According to PBEsol, anatase-structured TiO₂ ((100) film at -3% biaxial strain, space group Imma) (remark: not checked against measurements; its symmetry isn't settled) has a calculated band gap E_g of 2.10 eV.
According to DD-PBE0 on r2SCAN+rVV10 geometries, an anatase TiO₂ supercell of 8 formula units with 2 Ti replaced by Mg and 2 O vacancies (lowest arrangement found, stress-free, space group P21) (remark: not checked against measurements; the anatase cell is probably only metastable; the anatase cell is partly reconstructed) has a calculated band gap E_g of 5.31 eV.
According to HSE06, monoclinic (P21/c) HfO2 with Zr on 50% of the cation sites, with the dopants filling adjacent cation planes in turn, normal to the polar phase's a axis (stress-free, Hf16Zr16O64 cell) has a calculated band gap E_g (counting any defect levels) of 5.33 eV.
According to HSE06, wurtzite AlN with carbon and oxygen impurities occupying 2.08% and 2.08% of the anion sublattice, respectively (stress-free, Al48CN46O cell) (remark: this method missed its lab check) has a calculated band gap E_g (counting any defect levels) of 5.06 eV.
At the r2SCAN level, Al₀.₇₅Sc₀.₂₅N with 18.8% cation-site Ge doping compensated by 6.25% cation-site vacancies in the layered-hexagonal (h-BN-type) phase, layers held planar (stress-free, one quasi-random Al24Sc12Ge9N48 cell) (remark: the same calculation in HSE06 missed its lab check) shows a calculated band gap E_g (counting any defect levels) of 2.42 eV.
At the HSE06 on r2SCAN+rVV10 geometries level, the α-PbO₂ phase of TiO₂ with 1 Dy substituting for Ti and 1 F for O per 8-formula-unit cell (lowest arrangement found, stress-free, space group P1) (remark: not checked against measurements; the α-PbO2-type cell is partly reconstructed; the α-PbO2-type cell's phonons weren't tested; 4f levels left out) shows a calculated band gap E_g of 4.29 eV.